PBEsol gives a 2D form of AlFeP2S6 (-1.2% uniaxial strain along a shortest lattice vector) a mean distance to the nearest neighbour of 2.136 Å, a height between the outermost atoms of 3.030 Å, a shortest distance from Fe to its first shell of neighbours of 2.443 Å, a longest distance from Fe to its first shell of neighbours of 2.459 Å and a transverse strain in the plane of 0.375 %.
PBE gives ordered Mg0.25Cd0.25Zn0.5S (space group P3m1, #156) (-3% uniaxial strain along [0001], other dimensions held) a mean distance to the nearest neighbour of 2.373 Å, a shortest distance from Mg to its first shell of neighbours of 2.420 Å and a longest distance from Mg to its first shell of neighbours of 2.427 Å.